DFT results

- HfTiNbN3 [I4mm]: PET-OMat-S (machine-learned potential) elastic constant C44 71.16 GPa, Poisson's ratio (Hill average) 0.301, longitudinal speed of sound in a polycrystal 6.759 km/s, transverse speed of sound in a polycrystal 3.606 km/s, elastic Debye temperature 540.6 K
- LaPtGe [I41md, no. 109]: PET-OMat-S (machine-learned potential) volume 23 Å³ per atom
- Ta2NbCo3Ge2Si [Amm2, no. 38]: SevenNet-l3i5 (machine-learned potential) bulk modulus 205 GPa
- Cd2SSe [P3m1, no. 156], (11-20) face, 6.3 Å film: DFT-PBEsol surface energy 0.4 J/m²
- hexagonal close-packed Ni, (10-10) face, 17.2 Å film: DFT-PBE work function 4.9 eV [observed: Ni (Fm-3m): work function 5.22 eV]
- TaMoCN [P3m1, no. 156], (11-20) face, 7.3 Å film: DFT-PBE mean distance to the nearest neighbour 2.093 Å, distance between the film's outermost nuclei 5.759 Å, shortest distance between two atoms 2.031 Å
- YScIn2N4 [Cm, no. 8], (010) face, 8.3 Å film: DFT (r2SCAN) (remark: doubtful: it includes the strain energy of another functional's geometry) surface energy 2.2 J/m²
- IrCo2Pt3 [P-3m1], Pd substituting for Pt (next to 3 Co, 3 Ir and 6 Pt), 8.33% Pd: DFT-PBEsol lattice constant a 2.691 Å, lattice constant c 12.95 Å, mean distance from the doped site to its 12 nearest neighbours 2.691 Å, change in volume per atom -0.213 %
- Bi2Ta3NbGe4Sb2 [I4mm, no. 107]: DFT (r2SCAN) (remark: doubtful: it includes the strain energy of another functional's geometry) energy of mixing from BiNb2Ge2Sb and BiTa2Ge2Sb in the P4mm structure -2.936 meV/atom
- β-Ga2O3 [C2/m, no. 12], (100) face, 6.0 Å film: PBE0@PBE ionization potential 8.8 eV
- GeSc2Se2Te2 [Imm2, no. 44]: PET-OMat-S (machine-learned potential) volume 27 Å³ per atom
- CdHgI4 [P-4m2]: HSE06@PBE theoretical widest gap near the Fermi level 2.366 eV, theoretical gap between filled and empty levels 2.366 eV
- Ti2GeO6 [C2, no. 5]: rigid-ion Morse (force field) (remark: doubtful) transverse speed of sound in a polycrystal 2.657 km/s, elastic Debye temperature 339.1 K
- Cd6TeS3Se2 [Cm]: HSE03 theoretical widest gap near the Fermi level 1.210 eV, theoretical gap between filled and empty levels 1.210 eV
- α-PbO2-type SnO2 [Pbcn], (001) surface, 10.6 Å film: PW91 ionization potential 7.4 eV [observed: SnO2 (P42/mnm): ionisation energy 8.6 eV]
- NbSiC2 [P3m1], Ga substituting for Si (site 2 of 4), 8.33% Ga: DFT-PBEsol lattice constant a 3.220 Å, lattice constant c 21.71 Å, mean distance from the doped site to its 4 nearest neighbours 2.062 Å, change in volume per atom 0.795 %
- CaB6 [Pm-3m, no. 221], Sr_Ca, 1 in 4: DFT (r2SCAN) lattice constant a 4.152 Å, mean distance from the doped site to its 24 nearest neighbours 3.055 Å, change in volume per atom 0.980 %
- InGaN2 [I-42d, no. 122], (110) face, 5.1 Å film: PET-OMAD-S (machine-learned potential) surface energy 1.7 J/m²
- SrBi2O6 [P-31m, no. 162], Cl_O, 1 in 18: DFT-PBEsol lattice constant a 5.671 Å, lattice constant c 5.418 Å, mean distance from the doped site to its 2 nearest neighbours 2.703 Å, change in volume per atom 4.500 %
- SrCaTi2O6 [I-42m, no. 121], Pb_Sr, 1 in 4: DFT (r2SCAN) substitution energy 4.7 eV
- Co3Fe2Ni [Pmm2, no. 25], (110) face, 4.0 Å film: DFT-PBEsol surface energy 2.4 J/m²
- Sc2In2AlN5 [Imm2, no. 44]: DFT (LDA) (remark: doubtful: it includes the strain energy of another functional's geometry) formation energy -1.2 eV per atom
- AlB2N3 [Cm, no. 8], (010) face, 7.9 Å film: HSE06@PBE theoretical band gap 3.6 eV
- rock-salt HfC [Fm-3m], (001) surface, 4.6 Å film: DFT (r2SCAN) (remark: doubtful: it includes the strain energy of another functional's geometry) surface energy 2.0 J/m² [observed: HfC (phase not stated): mean surface energy 2.13 J/m² (1723 K, multiphase equilibrium)]